First-principles data

m-HfO$_{2}$, S at the O position next to Sc at the Hf position (S$_{O}$–Sc$_{Hf}$), charge 0, spin 1/2, on the O site with 3 Hf at a mean 2.08 Å, about C1 symmetry, nucleus: Sc with 6 O at 2.06 to 2.39 Å and 1 S at 2.41 Å, part of the defect, 2.41 Å from the atom with the most spin
functional: HSE06
remark: this charge is never the stable one
Voronoi spin population of the atom: 0.017 electrons
s-projected spin magnetization within the atom's PAW sphere: 0.001 electrons
p contribution to the site's PAW-sphere spin magnetisation: 0.003 electrons
d-orbital spin population in the atom's PAW sphere: 0.012 electrons

4H-SiC, F at the C position next to Sc at the Si position (F$_{C}$–Sc$_{Si}$), 4H polytype, charge -1, spin 1/2, on the hexagonal site of Si and the quasi-cubic site of C, about Cs symmetry, nucleus: Sc with 1 F at 2.02 Å and 3 C at 2.13 to 2.17 Å, part of the defect and with the most spin
functional: HSE06
Voronoi spin population of the atom: 0.212 electrons
s-projected spin magnetization within the atom's PAW sphere: 0.004 electrons
p contribution to the site's PAW-sphere spin magnetisation: 0.028 electrons
d-orbital spin population in the atom's PAW sphere: 0.134 electrons